{"compound": "tin(IV) sulfide", "system": "As-for-S substitution in a sheet, substituted fraction x = 1/24", "method": "DFT-PBE", "remark": "doubtful", "electron work function [eV]": 6.3}
{"compound": "(001)-oriented ordered Al0.5Ga0.5P surface", "space_group": "Pmmn", "system": "film 14.4 angstroms in thickness", "method": "DFT (LDA)", "electron work function [eV]": 5.1}
{"compound": "(100)-oriented Ti8CN3 surface", "space_group": "Cmmm", "system": "film 3.5 angstroms in thickness", "method": "DFT (LDA)", "electron work function [eV]": 3.1}
{"compound": "(110)-oriented RuCoAl2 surface", "space_group": "P4/mmm", "system": "film 4.1 angstroms in thickness", "method": "DFT-PBEsol", "electron work function [eV]": 4.8}
{"compound": "PtZnSn2", "space_group": "P-3m1", "system": "(11-20) surface, 4.4 Å film", "method": "DFT-PBE", "electron work function [eV]": 4.1}
{"compound": "(100)-oriented Cu6Zn surface", "space_group": "C2/m", "system": "film 10.3 angstroms in thickness", "method": "PBEsol+D3(BJ)", "electron work function [eV]": 4.3}
{"compound": "(001)-oriented rhenium ditelluride surface", "space_group": "Pa-3", "system": "film 6.5 angstroms in thickness", "method": "optB88-vdW", "electron work function [eV]": 4.1}
{"compound": "(110)-oriented Na2HgSn surface", "space_group": "F-43m", "system": "film 7.6 angstroms in thickness", "method": "DFT-PBEsol", "electron work function [eV]": 2.5}
{"compound": "(100)-oriented tetragonal rutile vanadium dioxide surface", "system": "film 9.2 angstroms in thickness", "method": "DFT-r2SCAN", "electron work function [eV]": 6.0, "observed": "VO2 (P21/c): work function = 4.81 eV"}
{"compound": "rutile WO2", "space_group": "P42/mnm", "system": "(001) surface, 5.3 Å film", "method": "DFT-PBE", "electron work function [eV]": 3.6, "observed": "WO2 (P21/c): work function = 4.95 eV"}
{"compound": "Ta3CrTe7Se", "system": "sheet", "method": "DFT-r2SCAN", "remark": "doubtful", "electron work function [eV]": 4.6}
{"compound": "(100)-oriented SrCu2Sb2 surface", "space_group": "P4/nmm", "system": "film 9.0 angstroms in thickness", "method": "DFT-r2SCAN", "electron work function [eV]": 4.1}
{"compound": "W2MoSi6", "space_group": "C222", "system": "(001) surface, 13.2 Å film", "method": "DFT-PBEsol", "electron work function [eV]": 4.3}
{"compound": "(010)-oriented orthorhombic platinum silicide surface", "space_group": "Pnma", "system": "film 5.4 angstroms in thickness", "method": "DFT-PBEsol", "electron work function [eV]": 4.9, "observed": "PtSi (Pnma): work function = 5.4 eV (300 K)"}
{"compound": "(100)-oriented Pt2Mo-type VNi2 surface", "system": "film 6.2 angstroms in thickness", "method": "DFT-r2SCAN", "electron work function [eV]": 4.4}
{"compound": "NiCu", "system": "(001) film, about 8 Å thick ({311} on the underlying cubic axes)", "method": "DFT (LDA)", "electron work function [eV]": 5.0}
{"compound": "(010)-oriented ReCoP surface", "space_group": "Pnma", "system": "film 7.6 angstroms in thickness", "method": "DFT-PBE", "electron work function [eV]": 5.0}
{"compound": "(010)-oriented TiNbO4 surface", "space_group": "Cmmm", "system": "film 10.1 angstroms in thickness", "method": "DFT-PBEsol", "electron work function [eV]": 4.2}
{"compound": "NbMoSe4", "space_group": "Pmmn", "system": "sheet, 4 layers", "method": "DFT-r2SCAN", "electron work function [eV]": 5.7}
{"compound": "(10-10)-oriented NbTa2O6 surface", "space_group": "P-3m1", "system": "film 12.6 angstroms in thickness", "method": "DFT-PBE", "electron work function [eV]": 4.2}
{"compound": "(010)-oriented Au3Ag surface", "space_group": "C2/m", "system": "film 4.3 angstroms in thickness", "method": "DFT-PBEsol", "electron work function [eV]": 5.1}
{"compound": "(110)-oriented MnZn surface", "space_group": "Pm-3m", "system": "film 4.2 angstroms in thickness", "method": "DFT-PBE", "electron work function [eV]": 4.4}
{"compound": "(100)-oriented WGeSi surface", "space_group": "I4mm", "system": "film 11.4 angstroms in thickness", "method": "DFT (LDA)", "electron work function [eV]": 4.9}
{"compound": "(100)-oriented ZrNiGe2 surface", "space_group": "Pmn2_1", "system": "film 3.9 angstroms in thickness", "method": "DFT (LDA)", "electron work function [eV]": 4.7}